{"compound": "EI fragmentation of gaseous Ga(SH) to Ga⁺ (Ga(SH) + e⁻ → Ga⁺ + SH + 2e⁻)", "method": "B2GP-PLYP-D3(BJ)//ωB97X-D3(BJ)", "remark": "not checked against measurements", "E_th (thermochemical, 0 K) [eV]": 9.51}
{"compound": "gas-phase dissociative ionization e⁻ + ZrF(NMe2)2 → Zr(NMe2)2 + F⁺ + 2 e⁻", "method": "B2GP-PLYP-D3(BJ)//ωB97X-D3(BJ)", "remark": "not checked against measurements; a ground state's spin is unsure", "E_th (thermochemical, 0 K) [eV]": 24.35}
{"compound": "electron-attachment-induced OH loss from gas-phase SiO(OH)₂ giving SiO(OH)⁻", "method": "B2GP-PLYP-D3(BJ)//ωB97X-D3(BJ)", "remark": "not checked against measurements", "E_th (thermochemical, 0 K) [eV]": 2.87}
{"compound": "gas-phase ion-pair formation e⁻ + Mg(OH)(OtBu) → Mg(OtBu)⁺ (rearranged) + OH⁻ + e⁻", "method": "B2GP-PLYP-D3(BJ)//ωB97X-D3(BJ)", "remark": "not checked against measurements", "E_th (thermochemical, 0 K) [eV]": 9.98}